DFT-r2SCAN predicts that Mn2LaAsN2 (P21/m) has a formation energy of -0.72 eV/atom.

r²SCAN+rVV10 predicts that C5H8NO3PS (P21/c) has a formation energy of -0.57 eV/atom.

DFT-r2SCAN predicts that GaZnAu6 (P-1) has a formation energy of -0.06 eV/atom.

DFT-r2SCAN gives Al5La4Ba (P4/mmm) a formation energy of -0.31 eV/atom.

DFT-r2SCAN predicts that Ba2LaB18 (P4/mmm) has a formation energy of -0.55 eV/atom.

r²SCAN+rVV10 predicts that C2H7N9O3 (P-1) has a formation energy of -0.14 eV/atom.

DFT-r2SCAN gives YCuGa2Al (I-4m2) a formation energy of -0.55 eV/atom.

r²SCAN+rVV10 gives La4Te3S4 (C2/m) a formation energy of -2.11 eV/atom.

DFT-r2SCAN predicts that In3AuCa6 (P21/m) has a formation energy of -0.54 eV/atom.

DFT-r2SCAN predicts that Nb2TaCaO8 (Cmmm) has a formation energy of -3.02 eV/atom.

r²SCAN+rVV10 gives ZnBaNa2Sb2 (Pmc21) a formation energy of -0.71 eV/atom.

DFT-r2SCAN gives Pd3Sr2As3 (Immm) a formation energy of -0.95 eV/atom.

DFT-r2SCAN predicts that WBa3N4 (Pnma) has a formation energy of -1.11 eV/atom.

r²SCAN+rVV10 predicts that Sr2AgZrSe5 (Cmc21) has a formation energy of -1.54 eV/atom.

DFT-r2SCAN gives Mn2CrAs4 (C2/m) a formation energy of -0.30 eV/atom.

DFT-r2SCAN gives Al3Nb2Ti4C3 (C2/c) a formation energy of -0.74 eV/atom.